Computed values

baddeleyite-type HfO2, Ba incorporated on the Hf sublattice next to a Li interstitial, charge 0, spin 1/2, about C1 symmetry, nucleus: O with 1 O at 2.06 Å and 3 Hf at 2.13 to 2.30 Å, with the most spin by r2SCAN on HSE06 geometries (remark: this charge is never the stable one) -> electric quadrupole interaction constant eQV_zz/h of O-17 -8.14 MHz, local spin population from Voronoi analysis 0.570 electrons